Calculated properties

## orthorhombic lanthanum yttrium oxide (No. 62), at p = 3 GPa
r2SCAN+D3(BJ)-ATM results
calculated band gap: 5.00 eV

## ordered YIn0.5Al0.5 (No. 38)
DFT (LDA) results
calculated band gap: 0.00 eV

## Sn2Si3 (Imm2), on the lattice of Ge2Si3
hybrid DFT (HSE06) results
calculated band gap: 0.00 eV

## LiRbKAs (No. 216)
DFT (r2SCAN) results
calculated band gap: 0.31 eV

## Ba2SrCa7Mg2 (I4mm)
hybrid DFT (HSE06) results
calculated band gap: 0.00 eV

## SbRh3 (Pm-3m), +1.2% biaxial strain in the (001) plane
HISS results
calculated band gap: 0.00 eV

## Cr2InB2 (No. 65), uniaxially strained by +1.5% along [010]
PBEsol+DMFT results
calculated band gap: 0.00 eV

## Sr2Ir2GaSn (No. 99)
hybrid DFT (HSE06) results
calculated band gap: 0.00 eV